Computed values

crystal & case & functional & r(Si–N_leaving) [Å] \\
\hline
third intermediate in the aqueous cleavage of the Si-N bond of Si(NH2)2(OH)-NHSiH3 (a cluster model of silicon nitride) by water & 2 further explicit waters, in pure water, associative path; at this point: adduct & B3LYP-D4/C-PCM & 2.039 \\